- clean TiN (100) facet, reaction [C8H18O3P]* + Mo(CO)6 → [C8H18O3P]Mo(CO)5* + CO at a full inhibitor layer of octylphosphonic acid (bound by OctPO3H2 → PC8H18O3* + ½ H2; 5.0 per nm²), less one molecule per cell,, at a gas pressure of 10 Pa, in a 1.78 nm² simulation cell: transition-state theory on optB88-vdW//r2SCAN+rVV10 (remark: not checked against measurements; from a constrained structure, not a true saddle; with estimated vibrations) Arrhenius activation energy for reaction from the adsorbed state (250 °C) 3.64 eV, lg(k/s⁻¹) for the reaction starting from the adsorbed state, 250 °C -24.5, lg of the reactive collision probability at the surface at 250 °C -35.3
- a-HfO$_{2}$ with a surface OH coverage of 6.7 per nm², reaction C6H6N* + H2O → aniline + OH* at a full inhibitor layer of aniline (bound by aniline + OH* → C6H6N* + H2O; 4.2 per nm²), at a gas pressure of 10 Pa, in a 1.19 nm² simulation cell: transition-state theory on ωB97M-V//r2SCAN+rVV10 (remark: r2SCAN+rVV10 missed its lab check on layers' densities and losses; a higher saddle may lie on the way; one patch of a glass that a learned potential made; the loss may only thin the layer) log₁₀ of the net reaction rate per surface site (s⁻¹) at 150 °C, side reactions ignored 2.7, log₁₀ of the net reaction rate per surface site (s⁻¹) at 250 °C, side reactions ignored 2.4, log₁₀ of the net reaction rate per surface site (s⁻¹) at 350 °C, side reactions ignored 2.1, log₁₀ of the net reaction rate per surface site (s⁻¹) at 450 °C, side reactions ignored 2.0
- SiOCH model surface of methylated a-SiO$_{2}$ (2.8 Si-CH$_{3}$/nm², 1.4 OH/nm²), reaction O-H* + Ru(EtCp)2 → O-Ru(EtCp)* + EtCpH (Ru(EtCp)2 = bis(ethylcyclopentadienyl)ruthenium) at a full inhibitor layer of (3-aminopropyl)triethoxysilane (bound by APTES + H* → SiC7H18NO2* + C2H6O; 0.7 per nm²), A = 1.45 nm² per cell: HSE06-D3(BJ)//r2SCAN+rVV10 (remark: not checked against measurements; one patch of a glass that a learned potential made; the slab may have a lower form) apparent barrier (transition state vs. separated reactants) 2.02 eV, activation energy E$_{a}$ referenced to the adsorbed state 2.94 eV, shift of the transition-state energy by the inhibitor, inhibited less uninhibited surface, each at its best site 0.78 eV, energy change of reaction from isolated reactants to adsorbed products 1.33 eV, overall energy change of reaction from isolated reactants to isolated products 2.61 eV
- hydroxylated monoclinic ZrO2(-111), with 4.5 bridging OH per nm², carrying the product of O-H* + Mo(NtBu)2(NMe2)2 → O-Mo(NtBu)2(NMe2)* + HNMe2, reaction Mo(NtBu)2(NMe2)* + H2 → MoH(NtBu)(NHtBu)(NMe2)*, A = 1.33 nm² per cell: optB88-vdW//r2SCAN+rVV10 (remark: not checked against measurements) activation energy E$_{a}$ referenced to the adsorbed state 1.79 eV, apparent barrier (transition state vs. separated reactants) 1.67 eV, energy change of reaction from isolated reactants to adsorbed products 0.33 eV
- clean (111) facet of Cu, reaction Ru(chd)(CO)3 → Ru(chd)(CO)2* + CO* (Ru(chd)(CO)3 = tricarbonyl(1,3-cyclohexadiene)ruthenium) at a full inhibitor layer of butanethiol (bound by BuSH → C4H9S* + ½ H2; 6.1 per nm²), at a gas pressure of 10 Pa, in a 1.48 nm² simulation cell: transition-state theory on optB88-vdW//r2SCAN+rVV10 (remark: not checked against measurements; a surface atom is drawn up, over an unknown barrier; from a constrained structure, not a true saddle; with estimated vibrations) lg(k/s⁻¹) for the reaction starting from the adsorbed state, 250 °C -28.2
- hydroxylated rutile SnO2(110), with 4.7 terminal OH and 4.7 bridging OH per nm², reaction O-H* + RuCp2 → O-Ru(C5H5)* + CpH (RuCp2 = bis(cyclopentadienyl)ruthenium), 1.29 nm² cell, gas at 10 Pa: transition-state theory on HSE06-D3(BJ)//r2SCAN+rVV10 (remark: r2SCAN+rVV10 missed its lab check on sticking probabilities; an electron probably moves on adsorption; other bonds change too; sensitive to the slab's thickness) Arrhenius activation energy for reaction from the adsorbed state (250 °C) 1.85 eV, lg(k/s⁻¹) for the reaction starting from the adsorbed state, 250 °C -5.4
- amorphous MoO$_{3}$ with 4.1 OH/nm² (model of the native oxide on Mo), reaction O-[C6H11]* + Hf(NMe2)4 → O-Hf(NMe2)3* + [C6H11]NMe2 (Hf(NMe2)4 = tetrakis(dimethylamido)hafnium) at a full inhibitor layer of 3-hexyne (bound by hexyne + H* → C6H11*; 2.7 per nm²), less one molecule per cell,, A = 1.46 nm² per cell: HSE06-D3(BJ)//r2SCAN+rVV10 (remark: not checked against measurements; one patch of a glass that a learned potential made) energy change of reaction from isolated reactants to adsorbed products -1.79 eV, overall energy change of reaction from isolated reactants to isolated products -1.24 eV
- model Ru native oxide: disordered RuO$_{2}$ overlayer on Ru(0001), 3.8 OH per nm², reaction [C4H9S]* + MoCl5 → Cl* + [C4H9S]MoCl4 at a full inhibitor layer of butanethiol (bound by BuSH + OH* → C4H9S* + H2O; 3.8 per nm²), at a gas pressure of 10 Pa, in a 1.57 nm² simulation cell: transition-state theory on r2SCAN+rVV10 (remark: not checked against measurements; an unconfirmed saddle; its electronic state is in doubt; one patch of a glass that a learned potential made; the adsorbed precursor is ionized, so this holds only at about one per cell; with estimated vibrations) log₁₀ of the net reaction rate per surface site (s⁻¹) at 250 °C, side reactions ignored 2.9, log₁₀ of the net reaction rate per surface site (s⁻¹) at 400 °C, side reactions ignored 3.4, log₁₀ of the net reaction rate per surface site (s⁻¹) at 550 °C, side reactions ignored 3.0
- Ru(0001) with 1 ML of H in fcc hollow sites, tricarbonyl(trimethylenemethane)ruthenium adsorbed, at a gas pressure of 10 Pa, in a 1.01 nm² simulation cell: transition-state theory on r2SCAN+rVV10 (remark: not checked against measurements; another reaction may be faster) log10 θ$_{mol}$,eq (fractional, non-reactive) at 250 °C -8.5
- clean (110) facet of W, reaction Ru(tmm)(CO)3 → C7H5O3Ru* + H* (by C-H scission; Ru(tmm)(CO)3 = tricarbonyl(trimethylenemethane)ruthenium) at a full inhibitor layer of pyridine (bound by pyridine → C5H4N* + ½ H2; 4.7 per nm²), less one molecule per cell,, A = 1.48 nm² per cell: optB88-vdW//r2SCAN+rVV10 (remark: not checked against measurements; the inhibitors move aside, over an unknown barrier; the top may be a constrained point on the way into the layer) apparent barrier (transition state vs. separated reactants) 0.07 eV, activation energy E$_{a}$ referenced to the adsorbed state 0.83 eV, shift of the transition-state energy by the inhibitor, inhibited less uninhibited surface, each at its best site 4.65 eV
- clean (0001) facet of Co, reaction HfCl4 → HfCl3* + Cl* at a full inhibitor layer of trimethoxy(propyl)silane (bound by Si(nPr)(OMe)3 → SiC6H15O3* + ½ H2; 1.4 per nm²), at a gas pressure of 10 Pa, in a 1.47 nm² simulation cell: transition-state theory on rev-vdW-DF2//r2SCAN+rVV10 (remark: not checked against measurements; a higher saddle may lie on the way; no saddle was found; the product can fall back, so it assumes a further step that takes 1 s; the products lie above the transition state; with estimated vibrations) log₁₀ of the net reaction rate per surface site (s⁻¹) at 150 °C, side reactions ignored -8.8, log₁₀ of the net reaction rate per surface site (s⁻¹) at 250 °C, side reactions ignored -7.1, log₁₀ of the net reaction rate per surface site (s⁻¹) at 350 °C, side reactions ignored -5.9
- Cu2O(100) with 5.6 bridging OH per nm² (a model of copper's native oxide), carrying the product of O-H* + Ru(EtCp)(NC4H4) → O-Ru(EtCp)* + pyrrole, H2 adsorbed, A = 1.43 nm² per cell: optB88-vdW//r2SCAN+rVV10 (remark: not checked against measurements; the precursor's own reaction is doubtful) ΔE$_{ads}$ for the molecularly adsorbed state (negative = stable) -0.13 eV
- a-Ta$_{2}$O$_{5}$ with a surface OH coverage of 4.7 per nm², reaction O-[C5H13O2Si]* + MoCl5 → O-MoCl4* + [C5H13O2Si]Cl at a full inhibitor layer of trimethoxy(propyl)silane (bound by Si(nPr)(OMe)3 + H* → SiC5H13O2* + CH4O; 1.6 per nm²), less one molecule per cell,, A = 1.27 nm² per cell: rev-vdW-DF2//r2SCAN+rVV10 (remark: not checked against measurements; one patch of a glass that a learned potential made; other bonds change too; the slab has a lower form) energy change of reaction from isolated reactants to adsorbed products -0.75 eV, overall energy change of reaction from isolated reactants to isolated products 0.13 eV
- β-Si3N4(0001) with 6.0 OH and 6.0 NH per nm², carrying the product of O-H* + RuCpEt(CO)2 → O-Ru(C5H5)(CO)2* + C2H6, H2 adsorbed, 1.50 nm² cell: r2SCAN+rVV10 (remark: not checked against measurements; the slab has a lower form) ΔE$_{ads}$ for the molecularly adsorbed state (negative = stable) -0.08 eV
- bare (001) face of TiSi$_{2}$ in the C54 structure (Strukturbericht notation), H2 adsorbed on a full inhibitor layer of butylphosphonic acid (bound by BuPO3H2 → PC4H10O3* + H*; 3.8 per nm²), A = 1.57 nm² per cell: r2SCAN+rVV10 (remark: this method missed its lab check on layers' densities and losses; the slab has a lower form) ΔE$_{ads}$ for the molecularly adsorbed state (negative = stable) -0.03 eV
- clean (111) facet of Rh, reaction SiMe3(NMe2) → C5H14NSi* + H* (by C-H scission; SiMe3(NMe2) = (dimethylamino)trimethylsilane), A = 0.99 nm² per cell: RPBE//r2SCAN+rVV10 (remark: not checked against measurements; its electronic state is in doubt; r2SCAN+rVV10's magnetism here may be an artefact) reaction energy to the adsorbed products relative to the separated reactants (annealed surface) 0.59 eV